{"formula": "ferroelectric orthorhombic HfO2", "case": "N_O, charge +2, spin 1/2, on the O site with 3 Hf at a mean 2.10 Å, about C1 symmetry, nucleus: Hf with 7 O at 2.03 to 2.42 Å, 3.22 Å from the atom with the most spin", "xc": "DD-PBE0 on HSE06 geometries", "remark": "the electron may be partly the host's own; the isotropic part lacks core polarization", "A_iso(¹⁷⁷Hf) [MHz]": 18.7, "dipolar ¹⁷⁷Hf hyperfine coupling constant T (A∥ = a_iso + 2T) [MHz]": 2.14}